[PBEsol on HSE06 geometries] SiO2 on Si(001) under 1.5% biaxial tension, interstitial H (charge -1; 8.8 Å into the Si from the interface; nearest its centre are H at 0.0 Å, Si at 1.7 Å and Si at 2.4 Å) in a stack (remark: atoms' shifts narrowly missed their lab check; one small model of the interface): initial-state Si 2p binding-energy shift caused by the defect (one atom 1.7 Å from the defect's centre) = -0.42 eV, initial-state Si 2p binding-energy shift caused by the defect (mean over 2 atoms 2.4 Å from the defect's centre) = -0.36 eV, initial-state Si 2p binding-energy shift caused by the defect (mean over 2 atoms 2.6 Å from the defect's centre, the lower in value of 2 sorts there) = -0.50 eV, initial-state Si 2p binding-energy shift caused by the defect (one atom 2.6 Å from the defect's centre, the higher in value of 2 sorts there) = -0.32 eV, initial-state Si 2p binding-energy shift caused by the defect (one atom 2.7 Å from the defect's centre, the lower in value of 2 sorts there) = -0.42 eV, initial-state Si 2p binding-energy shift caused by the defect (one atom 2.7 Å from the defect's centre, the higher in value of 2 sorts there) = -0.28 eV